Compound	Symmetry	System	Functional	Remark	Result
Al₄Sb₃As	P4̄3m	Bi at the Al position, ordered alloy	DD-RSH-CAM	-	ZPL of the conduction-band-to-defect transition (initial charge state +1) 0.84 eV; dFC (electron capture, initial charge state +1) 0.11 eV; average phonon energy ⟨ħω⟩ for electron trapping at a defect of charge +1 28 meV; lower bound to the Huang-Rhys S factor for electron capture at a centre in charge state +1 3.8; classical activation energy for non-radiative electron capture by a centre of charge +1 1.28 eV; free-to-bound emission peak (radiative electron capture, initial q = +1) 0.74 eV
the reaction SiH3N(CH3)2* → SiH2N(CH3)2* + H* on Ru/Si-terminated CsCl-type RuSi(110) precovered with 12.3 F per nm²	-	0.97 nm² cell	harmonic transition-state theory on RPBE//rev-vdW-DF2	the layer has a lower arrangement that the search missed; the surface itself rearranges; counts from the reactant's rearranged layer; may include a further rebuilding of the surface; any barrier to entering the layer is left out; may be too fast, as any rise to the separated fragments isn't counted	log10 of the reactive sticking probability at 300 °C, assuming no blocking by the layer -9.3
HCOOH* → CHOH* + O* step on ruthenium(101̄5) carrying 1.2 preadsorbed 1,3-cyclohexadiene (chd) molecules per nm²	-	1.69 nm² cell, chd: 1,3-cyclohexadiene	optB88-vdW//rev-vdW-DF2	the same calculation in rev-vdW-DF2 missed its lab check on clean surfaces' barriers	activation energy (Ea) relative to the adsorbed reactant state 0.66 eV; activation barrier for the back reaction starting from separately adsorbed products 1.53 eV
interstitial H near the interface of Al2O3 on In-terminated InP(001)	-	0.3 Å into the InP from interface 2, the lower cation-terminated (001) face of InP against Al2O3, bonded to 1 O at charge +1, bonded to 1 O at charge -1, Fermi level at the VBM of InP, against H2 molecules	r2SCAN	one site in one model; includes a wider rearrangement of the stack; not checked against measurements	E_f (q = +1) -1.22 eV
Ge monovacancy in the vicinity of the Si₀.₅Ge₀.₅(001)/SiO₂ interface with Si₀.₅Ge₀.₅ epitaxially strained to Si	-	distance into Si₀.₅Ge₀.₅ from interface 2: 9.0 Å, first coordination shell of 2 Ge and 2 Si	HSE06	one site in one model	total spin magnetic moment (q = -1) 1 Bohr magnetons; shortest Si-Ge internuclear distance across the vacancy with the defect in charge state -1 3.00 angstrom; Hirshfeld spin on the main spin-bearing atom, Si, q = -1 0.23 Bohr magnetons
ferroelectric o-phase (Pca21) ZrO₂ (001) layer between two grounded Ti-terminated TiN (111) contacts	-	8 cation planes thick, rock-salt TiN strained to fit the film, abrupt single-domain model, polarization counted from cubic fluorite, with 1 O added for each outermost cation at its top interface, polarized toward the top interface, planes counted from the interface that the polarization points away from	r2SCAN+rVV10	not checked against measurements	cation–anion polar displacement along the film normal in cation plane 2 0.28 angstrom; cation–anion polar displacement along the film normal in cation plane 3 0.30 angstrom; cation–anion polar displacement along the film normal in cation plane 4 0.30 angstrom; cation–anion polar displacement along the film normal in cation plane 5 0.31 angstrom; cation–anion polar displacement along the film normal in cation plane 6 0.31 angstrom; cation–anion polar displacement along the film normal in cation plane 7 0.30 angstrom
a Si vacancy near the interface of pseudomorphic Ge on Si(001)	-	7.5 Å into the Si from interface 1, at a site bonded to 4 Si	TASK	one site in one model; the same calculation in HSE06 missed its lab check	effective Hubbard correlation energy U of the defect at charge -1 0.04 eV
m-HfO₂	-	La at the Hf position neighboring C at the O position, charge 0, spin 1/2, on the O site with 4 Hf at a mean 2.20 Å, about C1 symmetry, nucleus: O with 4 Hf at 2.12 to 2.35 Å, 2.6 Å from the atom with the most spin	HSE06	-	isotropic hyperfine interaction with the oxygen-17 nucleus -12.7 MHz; electron–nuclear dipolar coupling constant T for ¹⁷O (A∥ = A_iso + 2T) -4.49 MHz; nuclear quadrupole coupling constant of ¹⁷O -1.40 MHz; EFG asymmetry parameter η 0.31; Voronoi spin population of the atom 0.028 electrons; s-orbital spin population in the atom's PAW sphere 0.002 electrons
2H-MoS₂	-	S monovacancy neighboring C at the S position, 2H polytype, at the measured lattice, charge 0, C3v symmetry, local vibrational mode: the highest of 2, 2-fold degenerate	r2SCAN	-	vibrational frequency in the harmonic approximation 739 1/cm; ω_harm (reduced displacement set for functional comparison) 741 1/cm; harmonic frequency with ¹³C substituted for ¹²C at the defect C atom 712 1/cm
N₂H₄* → NH₂NH* + H* on Ir(211) already carrying 12.8 × 10¹⁴ F adatoms/cm²	-	slab cell with a surface area of 1.09 nm²	harmonic transition-state theory on RPBE//rev-vdW-DF2	any barrier to entering the layer is left out	log10 of the reactive sticking probability at 300 °C, assuming no blocking by the layer 0.0
the aqueous cleavage of the Si-O bond of SiF2-O in the ring SiF2O(SiH2O)3 (a cluster model of SiO2) by H3PO4	-	3 further explicit waters, etchant at 1 mol/L, associative path	LC-ωPBE-D3(BJ)/SMD//B3LYP-D4	this method missed its lab check	Gibbs free energy barrier at 25 °C (largest rise from the reactants or any preceding minimum) 58.3 kJ/mol; log10 of the Eyring rate constant per bond (s⁻¹) at 25 °C and 1 M etchant 2.6
Zr	P6₃/mmc	fully relaxed (0001)[11̄00] shear deformation	r2SCAN	-	Zr–Zr distance for the most elongated Zr–Zr neighbor pair under 15.8% shear strain 3.508 angstrom; Zr–Zr distance for the most elongated Zr–Zr neighbor pair under 17.5% shear strain 3.559 angstrom; Zr–Zr distance for the most elongated Zr–Zr neighbor pair under 19.2% shear strain 3.614 angstrom; Zr–Zr distance for the most elongated Zr–Zr neighbor pair under 21% shear strain 3.684 angstrom